Calculated properties

formula & space group & case & method & remark & result \\
\hline
FeB-type TiSi & Pnma & - & PBE & - & D(E) averaged from about 0.2 eV below to about 0.2 eV above EF 0.314 states/eV per atom \\
SSeW & P-3m1 & sheet, 3 ML & LDA & doubtful & VBM depth below vacuum 5.40 eV \\
CdHgNaSc & P4mm & (1 1 0) surface, thickness t = 9.8 Å & LDA & doubtful & D(E) averaged from about 0.2 eV below to about 0.2 eV above EF 0.933 states/eV per atom \\
RbCaF3 & Pm-3m & neutral F vacancy, 40-atom cell, from the pure elements & PBEsol & - & defect formation energy 6.38 eV \\